Computed values

crystal	symmetry	case	method	remark	result
3R-MoS2	R3m	vanadium (V, which isn't a vacancy) on Mo's site	r2SCAN+rVV10 with HSE06 band edges + a hydrogenic model with r2SCAN's band mass	less sure for a partly filled d or f shell; this method missed its lab check	transition level above valence band (0/-1) 0.08 eV; transition level below conduction band (0/-1) 1.34 eV
non-crystalline In–Ga–Zn oxide with [In]:[Ga]:[Zn] = 4:1:1	-	O atom (bonded to 4 In; to 3 In without the defect; 3.92 Å from the defect) at an O vacancy holding one H (charge +1; as H on metal; the missing O was bonded to 3 In; nearest metals In at 2.1 Å, In at 2.2 Å, In at 2.9 Å, In at 3.7 Å and In at 3.7 Å)	HSE06 on r2SCAN geometries	such values missed their lab check; a learned potential made the glass	quadrupole coupling C_Q of ¹⁷O -1.89 MHz
BiSbTe3	P2/m, #10	gold substitutional on antimony, ordered alloy, chemical potentials referenced to the elemental phases	rev-vdW-DF2 with HSE06 band edges	an unsure finite-size correction; not checked against measurements	formation energy with Fermi level in mid gap 0.63 eV; most stable charge with Fermi level in mid gap -2 e
pristine (110) surface of rutile SnO2	-	ordered monolayer of the carboxylic acid C5H10O2 (R-COOH → RCOO* + H*, R = butyl, H* on a surface anion)	rev-vdW-DF2	not checked against measurements; sensitive to the slab's thickness; a small difference, which magnifies errors	reaction energy per added molecule (on going from 2.33 to 3.11 per nm², negative if favourable) -2.1 eV
NbSi2	P6222, #180	rhenium substitutional on niobium	RPBE on r2SCAN geometries	not checked against measurements	solution energy (against bulk Re and bulk Nb) 0.90 eV
TiO2:B,Ta (rutile, 1 B_Ti + 1 Ta_Ti in 16 f.u.)	-	lowest-energy configuration found, relaxed to zero stress, space group P1, ideal rutile axes with a ≤ b, single domain at 0 K and constant strain	PBEsol	the same calculation in r2SCAN+rVV10 missed its lab check; the rutile cell can't hold a distortion that may lower it; the cell is polar, so this may be a frozen ferroelectric's response; undoped rutile TiO2 comes out much too soft	lowest principal static permittivity 111; middle principal static permittivity 198; highest principal static permittivity 261
gaseous MoH2Cl3	-	name: trichlorodihydridomolybdenum	G0W0@ωB97X-D3(BJ)//ωB97X-D3(BJ)	not checked against measurements	binding energy of occupied level 7 (counted from the highest, with levels of like energy grouped) 13.3 eV; binding energy of occupied level 8 (counted from the highest, with levels of like energy grouped) 13.5 eV; binding energy of occupied level 9 (counted from the highest, with levels of like energy grouped) 13.9 eV; binding energy of occupied level 10 (counted from the highest, with levels of like energy grouped) 14.1 eV; binding energy of occupied level 11 (counted from the highest, with levels of like energy grouped) 15.0 eV; binding energy of occupied level 12 (counted from the highest, with levels of like energy grouped) 25.0 eV
Rh(cyclo-CCHCHCHCH)(CH2CHCHCH2)* → Rh(CH2CHCHCH2)* + cyclo-CCHCHCHCH* on Rh(100)	-	-	harmonic transition-state theory on r2SCAN+rVV10//rev-vdW-DF2	the same calculation in rev-vdW-DF2 missed its lab check on barriers	log10 of the backward rate constant in s⁻¹ (300 °C, per site at unit coverages) 11.9
ScAl	Pm-3m	free-standing 0.77 nm diameter [111] nanowire, 14 atoms per repeat, as Al7Sc7	PBEsol on rescaled r2SCAN geometries	this method missed its lab check on elements' work functions; partly reconstructed from the ideal cut	work function 3.58 eV
the aqueous oxidation of the Si-C bond of Si(OH)2F-CH3 (a cluster model of a low-k organosilicate) by H2O2	-	3 further explicit waters, etchant at 1 mol/L, multistep oxidation	DLPNO-CCSD(T)/CBS//B3LYP-D4 plus ωB97M-V/SMD solvation	this method missed its lab check	Gibbs energy barrier at 25 °C (largest rise from the reactants or any minimum reached first) 158.8 kJ/mol; log10 of the Eyring rate per bond in s⁻¹ (25 °C, 1 mol/L of etchant) -15.0
Ni2Si	Pnma, #62	cobalt impurity atoms dissolved, element-rich limits at μi = μi(pure element) or where a vacancy formation energy reaches zero, other compounds neglected	r2SCAN	this method missed its lab check	equilibrium activation energy of diffusion by Ni vacancies, from its most stable site (Ni-rich) 2.54 eV; equilibrium activation energy of diffusion by Ni vacancies, from its most stable site (Si-rich) 1.63 eV
hydroxylated α-cristobalite SiO2(101) (single silanols, 4.9 OH/nm²)	-	C atom (bonded to H and 3 C; one of 3 alike) of intact adsorbed La(iPrCp)3, adsorbed at a surface density of 0.61 × 10¹⁴ per cm²	r2SCAN+rVV10	-	height above the adsorbate-free surface's top heavy atom 3.6 Å